We ran a collision-limit estimate on CCSD(T)//PBE0-D3(BJ) on the gas-phase reaction ReF5 → ReF4 + F (remark: not checked against measurements) and found that its log10 of the upper limit to the high-pressure-limit rate constant (s⁻¹) at 200 °C is -24.9, its log10 of the upper limit to the high-pressure-limit rate constant (s⁻¹) at 300 °C is -17.6 and its log10 of the upper limit to the high-pressure-limit rate constant (s⁻¹) at 400 °C is -12.5.